Relaxed structures from a DFT study of the reaction SiH2Cl2(g) + H* → SiH2Cl* + HCl(g) (exchange with a surface group; the molecule's Si atom gives one of its own H atoms to the leaving group, and takes the surface's) at a surface Si atom on H-covered 4H-SiC(11-20)

They can include metastable forms, forms that only their symmetry keeps from distorting, and reference structures, such as a clean host or a free molecule. Many lattices were held, and may come from another functional. Learned potentials proposed many of the starting structures, and made any amorphous part.

A slab (40 C, 32 H and 40 Si atoms), relaxed in r2SCAN+rVV10 with the first 32 atoms held:
112
Lattice="10.6518 0 0 0 10.0684 0 0 0 27.5" pbc="T T F"
H 0.185 2.021 6
H 5.511 2.021 6
H 3.736 4.538 6
H 9.062 4.538 6
H 1.59 7.055 6
H 6.916 7.055 6
H 3.365 9.572 6
H 8.691 9.572 6
H 3.172 2.25 6.335
H 8.498 2.25 6.335
H 1.397 4.767 6.335
H 6.723 4.767 6.335
H 3.929 7.284 6.335
H 9.255 7.284 6.335
H 0.379 9.801 6.335
H 5.704 9.801 6.335
Si 2.663 0 7.217
Si 7.989 0 7.217
C 2.663 1.89 7.217
C 7.989 1.89 7.217
Si 0.888 2.517 7.217
Si 6.213 2.517 7.217
C 0.888 4.407 7.217
C 6.213 4.407 7.217
Si 4.438 5.034 7.217
Si 9.764 5.034 7.217
C 4.438 6.924 7.217
C 9.764 6.924 7.217
Si 0.888 7.551 7.217
Si 6.213 7.551 7.217
C 0.888 9.441 7.217
C 6.213 9.441 7.217
Si 5.316 0.005 8.737
Si 10.643 0.004 8.738
C 5.324 1.895 8.742
C 10.65 1.896 8.742
Si 3.555 2.522 8.738
Si 8.881 2.522 8.738
C 3.555 4.403 8.744
C 8.88 4.403 8.744
Si 1.784 5.039 8.738
Si 7.11 5.039 8.737
C 1.777 6.93 8.742
C 7.103 6.93 8.742
Si 3.546 7.556 8.738
Si 8.872 7.556 8.738
C 3.547 9.437 8.744
C 8.872 9.437 8.744
Si 2.658 0.004 10.277
Si 7.983 0.005 10.277
C 2.663 1.897 10.273
C 7.989 1.897 10.273
Si 0.89 2.521 10.276
Si 6.216 2.521 10.276
C 0.892 4.408 10.272
C 6.218 4.408 10.272
Si 4.443 5.038 10.277
Si 9.769 5.039 10.277
C 4.438 6.93 10.273
C 9.764 6.931 10.273
Si 0.885 7.555 10.276
Si 6.211 7.555 10.276
C 0.883 9.442 10.272
C 6.209 9.442 10.272
Si 5.319 0.005 11.809
Si 10.644 0.005 11.808
C 5.322 1.894 11.813
C 10.648 1.894 11.813
Si 3.555 2.525 11.808
Si 8.88 2.525 11.808
C 3.552 4.406 11.815
C 8.878 4.407 11.815
Si 1.782 5.038 11.809
Si 7.108 5.039 11.809
C 1.779 6.928 11.813
C 7.104 6.928 11.813
Si 3.547 7.559 11.808
Si 8.872 7.56 11.808
C 3.549 9.44 11.815
C 8.874 9.441 11.815
Si 2.657 0.017 13.337
Si 7.983 0.018 13.338
C 2.644 1.889 13.316
C 7.97 1.89 13.317
Si 0.892 2.527 13.333
Si 6.218 2.527 13.333
C 0.862 4.389 13.312
C 6.188 4.389 13.311
Si 4.444 5.051 13.338
Si 9.77 5.052 13.337
C 4.457 6.923 13.317
C 9.782 6.924 13.316
Si 0.882 7.562 13.333
Si 6.209 7.561 13.333
C 0.913 9.424 13.31
C 6.239 9.424 13.311
H 3.153 2.26 14.216
H 8.479 2.261 14.216
H 1.379 4.735 14.219
H 6.704 4.736 14.218
H 3.948 7.294 14.217
H 9.273 7.295 14.215
H 0.397 9.771 14.218
H 5.723 9.77 14.219
H 0.204 2.056 14.571
H 5.529 2.057 14.572
H 3.757 4.586 14.578
H 9.083 4.587 14.577
H 1.571 7.092 14.571
H 6.898 7.091 14.571
H 3.344 9.62 14.576
H 8.669 9.621 14.577

A slab (40 C, 2 Cl, 34 H and 41 Si atoms), relaxed in r2SCAN+rVV10 with the first 32 atoms held:
117
Lattice="10.6518 0 0 0 10.0684 0 0 0 27.5" pbc="T T F"
H 0.185 2.021 6
H 5.511 2.021 6
H 3.736 4.538 6
H 9.062 4.538 6
H 1.59 7.055 6
H 6.916 7.055 6
H 3.365 9.572 6
H 8.691 9.572 6
H 3.172 2.25 6.335
H 8.498 2.25 6.335
H 1.397 4.767 6.335
H 6.723 4.767 6.335
H 3.929 7.284 6.335
H 9.255 7.284 6.335
H 0.379 9.801 6.335
H 5.704 9.801 6.335
Si 2.663 0 7.217
Si 7.989 0 7.217
C 2.663 1.89 7.217
C 7.989 1.89 7.217
Si 0.888 2.517 7.217
Si 6.213 2.517 7.217
C 0.888 4.407 7.217
C 6.213 4.407 7.217
Si 4.438 5.034 7.217
Si 9.764 5.034 7.217
C 4.438 6.924 7.217
C 9.764 6.924 7.217
Si 0.888 7.551 7.217
Si 6.213 7.551 7.217
C 0.888 9.441 7.217
C 6.213 9.441 7.217
Si 5.317 0.004 8.738
Si 10.642 0.004 8.738
C 5.324 1.895 8.741
C 10.65 1.895 8.742
Si 3.555 2.521 8.737
Si 8.881 2.522 8.738
C 3.554 4.403 8.744
C 8.881 4.403 8.745
Si 1.784 5.039 8.738
Si 7.111 5.039 8.737
C 1.777 6.93 8.743
C 7.103 6.93 8.742
Si 3.546 7.556 8.738
Si 8.872 7.556 8.738
C 3.547 9.437 8.744
C 8.872 9.437 8.744
Si 2.658 0.004 10.277
Si 7.984 0.004 10.278
C 2.662 1.896 10.27
C 7.989 1.897 10.274
Si 0.889 2.52 10.277
Si 6.216 2.521 10.275
C 0.892 4.408 10.273
C 6.218 4.408 10.27
Si 4.444 5.038 10.275
Si 9.769 5.038 10.278
C 4.438 6.931 10.273
C 9.764 6.931 10.274
Si 0.885 7.555 10.277
Si 6.212 7.555 10.276
C 0.883 9.442 10.273
C 6.209 9.442 10.272
Si 5.319 0.004 11.809
Si 10.644 0.005 11.811
C 5.322 1.893 11.808
C 10.647 1.894 11.815
Si 3.554 2.525 11.803
Si 8.879 2.525 11.811
C 3.552 4.407 11.811
C 8.878 4.407 11.817
Si 1.782 5.039 11.809
Si 7.108 5.038 11.806
C 1.779 6.928 11.814
C 7.104 6.928 11.814
Si 3.547 7.559 11.808
Si 8.872 7.56 11.809
C 3.549 9.44 11.815
C 8.874 9.442 11.817
Si 2.658 0.02 13.336
Si 7.982 0.018 13.34
C 2.645 1.89 13.309
C 7.967 1.89 13.32
Si 0.894 2.527 13.335
Si 6.213 2.525 13.331
C 0.864 4.39 13.313
C 6.188 4.388 13.305
Si 4.447 5.05 13.331
Si 9.771 5.052 13.34
C 4.456 6.922 13.318
C 9.783 6.925 13.318
Si 0.883 7.562 13.335
Si 6.209 7.56 13.335
C 0.914 9.424 13.313
C 6.238 9.422 13.312
H 3.156 2.262 14.206
H 8.472 2.262 14.221
H 1.382 4.734 14.221
H 6.704 4.736 14.212
H 3.945 7.292 14.216
H 9.275 7.295 14.218
H 0.399 9.77 14.221
H 5.722 9.769 14.219
H 5.512 2.049 14.559
H 0.208 2.057 14.575
H 3.755 4.576 14.565
H 9.083 4.588 14.581
H 1.571 7.091 14.574
H 6.898 7.088 14.573
H 3.345 9.631 14.579
H 8.671 9.62 14.578
Cl 3.118 2.575 16.94
Cl 6.124 4.072 16.984
H 3.582 5.414 17.028
Si 4.179 4.193 17.592
H 4.162 4.177 19.064

A slab (40 C, 2 Cl, 34 H and 41 Si atoms), relaxed in r2SCAN+rVV10 with the first 32 atoms held:
117
Lattice="10.6518 0 0 0 10.0684 0 0 0 27.5" pbc="T T F"
H 0.185 2.021 6
H 5.511 2.021 6
H 3.736 4.538 6
H 9.062 4.538 6
H 1.59 7.055 6
H 6.916 7.055 6
H 3.365 9.572 6
H 8.691 9.572 6
H 3.172 2.25 6.335
H 8.498 2.25 6.335
H 1.397 4.767 6.335
H 6.723 4.767 6.335
H 3.929 7.284 6.335
H 9.255 7.284 6.335
H 0.379 9.801 6.335
H 5.704 9.801 6.335
Si 2.663 0 7.217
Si 7.989 0 7.217
C 2.663 1.89 7.217
C 7.989 1.89 7.217
Si 0.888 2.517 7.217
Si 6.213 2.517 7.217
C 0.888 4.407 7.217
C 6.213 4.407 7.217
Si 4.438 5.034 7.217
Si 9.764 5.034 7.217
C 4.438 6.924 7.217
C 9.764 6.924 7.217
Si 0.888 7.551 7.217
Si 6.213 7.551 7.217
C 0.888 9.441 7.217
C 6.213 9.441 7.217
Si 5.317 0.004 8.738
Si 10.642 0.005 8.738
C 5.324 1.895 8.741
C 10.651 1.896 8.743
Si 3.555 2.519 8.738
Si 8.881 2.521 8.739
C 3.552 4.401 8.744
C 8.881 4.403 8.744
Si 1.782 5.039 8.738
Si 7.112 5.039 8.736
C 1.776 6.93 8.742
C 7.103 6.93 8.742
Si 3.545 7.557 8.737
Si 8.873 7.557 8.739
C 3.546 9.438 8.744
C 8.872 9.438 8.744
Si 2.656 0.003 10.278
Si 7.985 0.004 10.279
C 2.662 1.896 10.273
C 7.99 1.897 10.273
Si 0.888 2.52 10.279
Si 6.217 2.519 10.275
C 0.892 4.408 10.272
C 6.218 4.408 10.27
Si 4.448 5.041 10.266
Si 9.768 5.038 10.278
C 4.438 6.931 10.272
C 9.763 6.931 10.274
Si 0.883 7.556 10.276
Si 6.213 7.556 10.278
C 0.882 9.443 10.273
C 6.209 9.442 10.273
Si 5.321 0.004 11.812
Si 10.644 0.005 11.813
C 5.324 1.894 11.808
C 10.649 1.895 11.816
Si 3.557 2.513 11.808
Si 8.879 2.524 11.814
C 3.547 4.401 11.813
C 8.879 4.406 11.814
Si 1.773 5.044 11.81
Si 7.116 5.039 11.803
C 1.777 6.93 11.811
C 7.104 6.928 11.815
Si 3.54 7.565 11.803
Si 8.874 7.561 11.812
C 3.549 9.442 11.816
C 8.874 9.442 11.816
Si 2.656 0.013 13.344
Si 7.985 0.018 13.346
C 2.645 1.889 13.317
C 7.969 1.889 13.32
Si 0.89 2.529 13.341
Si 6.217 2.515 13.338
C 0.863 4.391 13.309
C 6.192 4.384 13.312
Si 4.491 5.079 13.255
Si 9.767 5.051 13.345
C 4.455 6.925 13.314
C 9.782 6.924 13.318
Si 0.882 7.561 13.339
Si 6.216 7.566 13.343
C 0.912 9.424 13.313
C 6.238 9.425 13.315
H 3.154 2.246 14.223
H 8.454 2.264 14.231
H 1.365 4.738 14.225
H 6.704 4.731 14.222
H 3.949 7.269 14.227
H 9.277 7.29 14.222
H 0.398 9.767 14.224
H 5.727 9.77 14.227
H 5.491 2.042 14.548
H 0.203 2.059 14.577
H 3.742 4.591 14.554
H 9.079 4.579 14.575
H 1.58 7.085 14.566
H 6.892 7.081 14.579
H 3.347 9.614 14.578
H 8.675 9.614 14.578
H 2.508 3.905 16.186
Si 3.956 4.353 16.272
H 5.968 3.653 16.595
Cl 7.297 3.384 16.736
Cl 3.659 6.362 16.79

A slab (40 C, 2 Cl, 34 H and 41 Si atoms), relaxed in r2SCAN+rVV10 with the first 32 atoms held:
117
Lattice="10.6518 0 0 0 10.0684 0 0 0 27.5" pbc="T T F"
H 0.185 2.021 6
H 5.511 2.021 6
H 3.736 4.538 6
H 9.062 4.538 6
H 1.59 7.055 6
H 6.916 7.055 6
H 3.365 9.572 6
H 8.691 9.572 6
H 3.172 2.25 6.335
H 8.498 2.25 6.335
H 1.397 4.767 6.335
H 6.723 4.767 6.335
H 3.929 7.284 6.335
H 9.255 7.284 6.335
H 0.379 9.801 6.335
H 5.704 9.801 6.335
Si 2.663 0 7.217
Si 7.989 0 7.217
C 2.663 1.89 7.217
C 7.989 1.89 7.217
Si 0.888 2.517 7.217
Si 6.213 2.517 7.217
C 0.888 4.407 7.217
C 6.213 4.407 7.217
Si 4.438 5.034 7.217
Si 9.764 5.034 7.217
C 4.438 6.924 7.217
C 9.764 6.924 7.217
Si 0.888 7.551 7.217
Si 6.213 7.551 7.217
C 0.888 9.441 7.217
C 6.213 9.441 7.217
Si 5.317 0.004 8.738
Si 10.642 0.005 8.738
C 5.324 1.895 8.741
C 10.651 1.896 8.743
Si 3.555 2.519 8.738
Si 8.881 2.521 8.739
C 3.553 4.401 8.744
C 8.881 4.403 8.744
Si 1.782 5.04 8.738
Si 7.112 5.039 8.736
C 1.776 6.93 8.742
C 7.103 6.93 8.742
Si 3.545 7.557 8.737
Si 8.873 7.557 8.739
C 3.546 9.438 8.744
C 8.872 9.438 8.744
Si 2.656 0.003 10.278
Si 7.985 0.004 10.279
C 2.662 1.896 10.273
C 7.99 1.897 10.273
Si 0.888 2.52 10.279
Si 6.217 2.519 10.275
C 0.892 4.408 10.273
C 6.219 4.408 10.271
Si 4.448 5.041 10.266
Si 9.768 5.039 10.278
C 4.437 6.931 10.272
C 9.763 6.931 10.274
Si 0.883 7.556 10.276
Si 6.213 7.556 10.278
C 0.882 9.443 10.273
C 6.209 9.442 10.273
Si 5.32 0.004 11.812
Si 10.644 0.005 11.813
C 5.324 1.893 11.808
C 10.649 1.895 11.816
Si 3.557 2.513 11.809
Si 8.879 2.524 11.814
C 3.548 4.401 11.813
C 8.88 4.406 11.814
Si 1.773 5.044 11.811
Si 7.117 5.039 11.803
C 1.777 6.93 11.811
C 7.103 6.928 11.816
Si 3.54 7.565 11.804
Si 8.874 7.561 11.812
C 3.549 9.442 11.816
C 8.874 9.442 11.816
Si 2.656 0.013 13.344
Si 7.985 0.018 13.346
C 2.645 1.889 13.318
C 7.969 1.889 13.319
Si 0.89 2.529 13.342
Si 6.217 2.515 13.338
C 0.863 4.391 13.31
C 6.193 4.384 13.312
Si 4.491 5.079 13.256
Si 9.767 5.051 13.346
C 4.456 6.924 13.315
C 9.782 6.924 13.317
Si 0.882 7.561 13.339
Si 6.216 7.565 13.344
C 0.912 9.424 13.313
C 6.238 9.424 13.315
H 3.153 2.246 14.224
H 8.454 2.264 14.23
H 1.365 4.737 14.226
H 6.705 4.731 14.222
H 3.949 7.268 14.227
H 9.278 7.29 14.221
H 0.399 9.767 14.223
H 5.726 9.768 14.227
H 5.492 2.043 14.549
H 0.202 2.058 14.577
H 3.743 4.591 14.555
H 9.079 4.58 14.575
H 1.579 7.086 14.567
H 6.893 7.08 14.579
H 3.347 9.614 14.577
H 8.675 9.615 14.578
H 2.551 3.863 16.191
Si 3.983 4.36 16.272
H 6.012 3.656 16.596
Cl 7.329 3.353 16.742
Cl 3.619 6.36 16.788

A slab (40 C, 2 Cl, 34 H and 41 Si atoms), relaxed in r2SCAN+rVV10 with the first 32 atoms held:
117
Lattice="10.6518 0 0 0 10.0684 0 0 0 27.5" pbc="T T F"
H 0.185 2.021 6
H 5.511 2.021 6
H 3.736 4.538 6
H 9.062 4.538 6
H 1.59 7.055 6
H 6.916 7.055 6
H 3.365 9.572 6
H 8.691 9.572 6
H 3.172 2.25 6.335
H 8.498 2.25 6.335
H 1.397 4.767 6.335
H 6.723 4.767 6.335
H 3.929 7.284 6.335
H 9.255 7.284 6.335
H 0.379 9.801 6.335
H 5.704 9.801 6.335
Si 2.663 0 7.217
Si 7.989 0 7.217
C 2.663 1.89 7.217
C 7.989 1.89 7.217
Si 0.888 2.517 7.217
Si 6.213 2.517 7.217
C 0.888 4.407 7.217
C 6.213 4.407 7.217
Si 4.438 5.034 7.217
Si 9.764 5.034 7.217
C 4.438 6.924 7.217
C 9.764 6.924 7.217
Si 0.888 7.551 7.217
Si 6.213 7.551 7.217
C 0.888 9.441 7.217
C 6.213 9.441 7.217
Si 5.317 0.005 8.738
Si 10.642 0.004 8.737
C 5.324 1.895 8.741
C 10.65 1.896 8.742
Si 3.555 2.521 8.738
Si 8.88 2.522 8.737
C 3.554 4.403 8.749
C 8.881 4.403 8.744
Si 1.785 5.039 8.738
Si 7.11 5.039 8.737
C 1.777 6.929 8.742
C 7.103 6.93 8.741
Si 3.546 7.556 8.738
Si 8.873 7.557 8.738
C 3.547 9.437 8.744
C 8.872 9.437 8.744
Si 2.657 0.004 10.276
Si 7.983 0.004 10.277
C 2.663 1.897 10.271
C 7.988 1.897 10.27
Si 0.89 2.521 10.276
Si 6.215 2.52 10.274
C 0.894 4.408 10.274
C 6.216 4.407 10.271
Si 4.444 5.039 10.284
Si 9.77 5.039 10.276
C 4.438 6.93 10.274
C 9.765 6.931 10.272
Si 0.886 7.555 10.276
Si 6.211 7.556 10.275
C 0.883 9.442 10.271
C 6.208 9.442 10.272
Si 5.319 0.005 11.81
Si 10.641 0.004 11.807
C 5.321 1.894 11.81
C 10.646 1.894 11.811
Si 3.554 2.52 11.808
Si 8.878 2.525 11.805
C 3.549 4.404 11.835
C 8.877 4.407 11.81
Si 1.779 5.04 11.813
Si 7.11 5.041 11.802
C 1.779 6.927 11.813
C 7.105 6.929 11.808
Si 3.547 7.56 11.806
Si 8.872 7.56 11.806
C 3.549 9.439 11.812
C 8.873 9.441 11.814
Si 2.651 0.009 13.333
Si 7.984 0.02 13.341
C 2.637 1.88 13.306
C 7.971 1.89 13.31
Si 0.886 2.521 13.335
Si 6.223 2.525 13.328
C 0.855 4.386 13.311
C 6.202 4.39 13.306
Si 9.76 5.049 13.338
C 4.462 6.934 13.318
C 9.779 6.921 13.314
Si 0.877 7.561 13.331
Si 6.218 7.565 13.333
C 0.907 9.421 13.308
C 6.24 9.427 13.312
Si 4.457 5.056 13.355
H 3.154 2.222 14.209
H 8.466 2.263 14.216
H 6.729 4.731 14.209
H 1.342 4.751 14.229
H 3.959 7.332 14.211
H 9.273 7.292 14.215
H 0.395 9.767 14.217
H 5.728 9.769 14.224
H 0.2 2.052 14.575
H 5.515 2.064 14.558
H 9.074 4.583 14.575
H 1.567 7.096 14.568
H 6.912 7.09 14.563
H 3.338 9.618 14.574
H 8.673 9.623 14.577
Si 3.708 4.592 15.556
H 3.487 3.194 16
H 2.543 5.4 15.994
Cl 5.304 5.288 16.72
Cl 7.715 2.538 16.94
H 6.831 3.476 16.871

A slab (40 C, 2 Cl, 34 H and 41 Si atoms), relaxed in r2SCAN+rVV10 with the first 32 atoms held:
117
Lattice="10.6518 0 0 0 10.0684 0 0 0 27.5" pbc="T T F"
H 0.185 2.021 6
H 5.511 2.021 6
H 3.736 4.538 6
H 9.062 4.538 6
H 1.59 7.055 6
H 6.916 7.055 6
H 3.365 9.572 6
H 8.691 9.572 6
H 3.172 2.25 6.335
H 8.498 2.25 6.335
H 1.397 4.767 6.335
H 6.723 4.767 6.335
H 3.929 7.284 6.335
H 9.255 7.284 6.335
H 0.379 9.801 6.335
H 5.704 9.801 6.335
Si 2.663 0 7.217
Si 7.989 0 7.217
C 2.663 1.89 7.217
C 7.989 1.89 7.217
Si 0.888 2.517 7.217
Si 6.213 2.517 7.217
C 0.888 4.407 7.217
C 6.213 4.407 7.217
Si 4.438 5.034 7.217
Si 9.764 5.034 7.217
C 4.438 6.924 7.217
C 9.764 6.924 7.217
Si 0.888 7.551 7.217
Si 6.213 7.551 7.217
C 0.888 9.441 7.217
C 6.213 9.441 7.217
Si 5.317 0.004 8.738
Si 10.643 0.004 8.738
C 5.324 1.895 8.743
C 10.65 1.895 8.742
Si 3.554 2.522 8.737
Si 8.881 2.522 8.738
C 3.554 4.403 8.742
C 8.881 4.403 8.744
Si 1.784 5.039 8.738
Si 7.111 5.039 8.737
C 1.777 6.93 8.743
C 7.103 6.93 8.743
Si 3.546 7.556 8.738
Si 8.872 7.556 8.738
C 3.547 9.437 8.744
C 8.872 9.437 8.745
Si 2.658 0.004 10.277
Si 7.984 0.004 10.277
C 2.663 1.896 10.271
C 7.989 1.897 10.273
Si 0.89 2.521 10.276
Si 6.216 2.521 10.276
C 0.891 4.408 10.273
C 6.218 4.408 10.272
Si 4.443 5.038 10.273
Si 9.769 5.039 10.278
C 4.438 6.931 10.272
C 9.763 6.931 10.273
Si 0.885 7.555 10.277
Si 6.211 7.555 10.277
C 0.883 9.442 10.273
C 6.209 9.442 10.273
Si 5.319 0.004 11.81
Si 10.645 0.005 11.81
C 5.323 1.894 11.813
C 10.648 1.894 11.813
Si 3.554 2.524 11.806
Si 8.881 2.525 11.809
C 3.551 4.406 11.807
C 8.878 4.407 11.816
Si 1.782 5.039 11.809
Si 7.108 5.039 11.809
C 1.778 6.928 11.813
C 7.104 6.928 11.814
Si 3.546 7.559 11.808
Si 8.872 7.56 11.809
C 3.549 9.44 11.815
C 8.875 9.441 11.816
Si 2.657 0.017 13.338
Si 7.983 0.017 13.339
C 2.645 1.889 13.314
C 7.97 1.89 13.318
Si 0.894 2.527 13.334
Si 6.217 2.526 13.334
C 0.864 4.39 13.314
C 6.187 4.389 13.311
Si 4.444 5.052 13.325
Si 9.772 5.052 13.339
C 4.456 6.922 13.316
C 9.783 6.924 13.317
Si 0.883 7.562 13.335
Si 6.207 7.561 13.335
C 0.913 9.424 13.312
C 6.238 9.423 13.313
H 3.151 2.26 14.214
H 8.48 2.261 14.217
H 1.38 4.733 14.224
H 6.702 4.742 14.217
H 3.946 7.283 14.219
H 9.274 7.295 14.217
H 0.398 9.771 14.22
H 5.722 9.769 14.22
H 3.737 4.574 14.545
H 0.203 2.053 14.57
H 5.526 2.056 14.573
H 9.082 4.588 14.577
H 1.574 7.091 14.572
H 6.895 7.089 14.574
H 3.345 9.62 14.578
H 8.669 9.62 14.579
H 5.132 3.871 16.549
Cl 2.346 3.221 16.89
Cl 3.67 6.293 17.105
Si 4.007 4.301 17.396
H 4.262 4.083 18.829

A slab (40 C, 2 Cl, 34 H and 41 Si atoms), relaxed in r2SCAN+rVV10 with the first 32 atoms held:
117
Lattice="10.6518 0 0 0 10.0684 0 0 0 27.5" pbc="T T F"
H 0.185 2.021 6
H 5.511 2.021 6
H 3.736 4.538 6
H 9.062 4.538 6
H 1.59 7.055 6
H 6.916 7.055 6
H 3.365 9.572 6
H 8.691 9.572 6
H 3.172 2.25 6.335
H 8.498 2.25 6.335
H 1.397 4.767 6.335
H 6.723 4.767 6.335
H 3.929 7.284 6.335
H 9.255 7.284 6.335
H 0.379 9.801 6.335
H 5.704 9.801 6.335
Si 2.663 0 7.217
Si 7.989 0 7.217
C 2.663 1.89 7.217
C 7.989 1.89 7.217
Si 0.888 2.517 7.217
Si 6.213 2.517 7.217
C 0.888 4.407 7.217
C 6.213 4.407 7.217
Si 4.438 5.034 7.217
Si 9.764 5.034 7.217
C 4.438 6.924 7.217
C 9.764 6.924 7.217
Si 0.888 7.551 7.217
Si 6.213 7.551 7.217
C 0.888 9.441 7.217
C 6.213 9.441 7.217
Si 5.317 0.005 8.738
Si 10.643 0.005 8.738
C 5.324 1.896 8.742
C 10.65 1.896 8.743
Si 3.555 2.522 8.738
Si 8.881 2.522 8.738
C 3.554 4.403 8.743
C 8.881 4.403 8.744
Si 1.784 5.039 8.737
Si 7.111 5.039 8.737
C 1.777 6.93 8.743
C 7.103 6.93 8.742
Si 3.546 7.556 8.738
Si 8.872 7.557 8.738
C 3.546 9.437 8.744
C 8.872 9.438 8.744
Si 2.658 0.004 10.277
Si 7.984 0.005 10.277
C 2.663 1.896 10.273
C 7.989 1.897 10.274
Si 0.89 2.521 10.277
Si 6.216 2.521 10.276
C 0.891 4.408 10.272
C 6.218 4.408 10.271
Si 4.444 5.038 10.273
Si 9.769 5.039 10.278
C 4.438 6.931 10.272
C 9.763 6.931 10.273
Si 0.885 7.555 10.277
Si 6.212 7.555 10.277
C 0.883 9.442 10.273
C 6.209 9.442 10.273
Si 5.319 0.005 11.81
Si 10.644 0.005 11.81
C 5.323 1.894 11.812
C 10.649 1.894 11.814
Si 3.555 2.524 11.807
Si 8.88 2.526 11.81
C 3.551 4.406 11.809
C 8.878 4.407 11.816
Si 1.781 5.039 11.808
Si 7.108 5.039 11.807
C 1.779 6.928 11.813
C 7.104 6.928 11.814
Si 3.546 7.56 11.807
Si 8.872 7.56 11.809
C 3.549 9.441 11.815
C 8.874 9.442 11.815
Si 2.658 0.017 13.338
Si 7.983 0.018 13.339
C 2.645 1.89 13.317
C 7.969 1.89 13.318
Si 0.893 2.527 13.334
Si 6.216 2.527 13.335
C 0.863 4.39 13.312
C 6.188 4.389 13.307
Si 4.448 5.052 13.323
Si 9.769 5.052 13.339
C 4.456 6.922 13.316
C 9.783 6.925 13.317
Si 0.882 7.562 13.333
Si 6.209 7.561 13.336
C 0.913 9.424 13.312
C 6.238 9.423 13.312
H 3.155 2.259 14.217
H 8.476 2.261 14.219
H 1.378 4.737 14.22
H 6.698 4.739 14.217
H 3.946 7.291 14.216
H 9.273 7.295 14.217
H 0.397 9.771 14.219
H 5.724 9.77 14.221
H 3.741 4.573 14.547
H 0.204 2.057 14.573
H 5.523 2.057 14.57
H 9.082 4.587 14.578
H 1.573 7.091 14.572
H 6.896 7.088 14.574
H 3.345 9.618 14.577
H 8.67 9.62 14.578
H 3.577 6.334 16.443
H 2.818 4.018 16.794
Cl 5.663 4.432 17.013
Si 3.738 5.089 17.213
Cl 3.374 5.509 19.175

A slab (40 C, 2 Cl, 34 H and 41 Si atoms), relaxed in r2SCAN+rVV10 with the first 32 atoms held:
117
Lattice="10.6518 0 0 0 10.0684 0 0 0 27.5" pbc="T T F"
H 0.185 2.021 6
H 5.511 2.021 6
H 3.736 4.538 6
H 9.062 4.538 6
H 1.59 7.055 6
H 6.916 7.055 6
H 3.365 9.572 6
H 8.691 9.572 6
H 3.172 2.25 6.335
H 8.498 2.25 6.335
H 1.397 4.767 6.335
H 6.723 4.767 6.335
H 3.929 7.284 6.335
H 9.255 7.284 6.335
H 0.379 9.801 6.335
H 5.704 9.801 6.335
Si 2.663 0 7.217
Si 7.989 0 7.217
C 2.663 1.89 7.217
C 7.989 1.89 7.217
Si 0.888 2.517 7.217
Si 6.213 2.517 7.217
C 0.888 4.407 7.217
C 6.213 4.407 7.217
Si 4.438 5.034 7.217
Si 9.764 5.034 7.217
C 4.438 6.924 7.217
C 9.764 6.924 7.217
Si 0.888 7.551 7.217
Si 6.213 7.551 7.217
C 0.888 9.441 7.217
C 6.213 9.441 7.217
Si 5.317 0.005 8.738
Si 10.643 0.005 8.738
C 5.324 1.896 8.742
C 10.65 1.895 8.742
Si 3.555 2.522 8.738
Si 8.881 2.522 8.738
C 3.554 4.403 8.743
C 8.88 4.403 8.744
Si 1.784 5.039 8.737
Si 7.111 5.039 8.738
C 1.777 6.93 8.742
C 7.103 6.93 8.742
Si 3.546 7.556 8.738
Si 8.872 7.556 8.738
C 3.547 9.437 8.744
C 8.872 9.437 8.744
Si 2.658 0.004 10.277
Si 7.984 0.005 10.277
C 2.663 1.896 10.272
C 7.989 1.897 10.273
Si 0.89 2.521 10.276
Si 6.216 2.521 10.276
C 0.892 4.408 10.271
C 6.218 4.408 10.272
Si 4.443 5.038 10.274
Si 9.769 5.038 10.278
C 4.438 6.931 10.274
C 9.763 6.931 10.274
Si 0.885 7.555 10.277
Si 6.211 7.555 10.277
C 0.883 9.442 10.273
C 6.209 9.442 10.273
Si 5.319 0.005 11.81
Si 10.645 0.005 11.81
C 5.322 1.894 11.813
C 10.648 1.894 11.813
Si 3.554 2.525 11.807
Si 8.881 2.526 11.808
C 3.552 4.406 11.81
C 8.878 4.407 11.816
Si 1.781 5.04 11.808
Si 7.109 5.04 11.809
C 1.779 6.929 11.813
C 7.104 6.929 11.814
Si 3.546 7.56 11.809
Si 8.873 7.56 11.809
C 3.549 9.441 11.816
C 8.875 9.442 11.816
Si 2.656 0.018 13.338
Si 7.983 0.017 13.339
C 2.643 1.89 13.315
C 7.97 1.89 13.317
Si 0.891 2.53 13.335
Si 6.219 2.526 13.332
C 0.864 4.391 13.309
C 6.187 4.389 13.313
Si 4.445 5.052 13.326
Si 9.772 5.052 13.338
C 4.456 6.923 13.319
C 9.783 6.924 13.317
Si 0.883 7.561 13.336
Si 6.208 7.562 13.335
C 0.913 9.424 13.312
C 6.238 9.424 13.312
H 3.153 2.258 14.214
H 8.479 2.261 14.216
H 1.376 4.737 14.219
H 6.703 4.738 14.219
H 3.946 7.289 14.221
H 9.274 7.295 14.218
H 0.397 9.771 14.22
H 5.722 9.771 14.22
H 0.197 2.057 14.568
H 5.528 2.055 14.569
H 3.742 4.576 14.553
H 9.087 4.586 14.579
H 1.575 7.088 14.572
H 6.898 7.09 14.573
H 3.344 9.625 14.579
H 8.67 9.621 14.578
H 3.85 2.699 16.457
H 4.826 4.917 16.877
Cl 1.945 4.773 17.019
Si 3.795 3.935 17.255
Cl 4.066 3.449 19.219
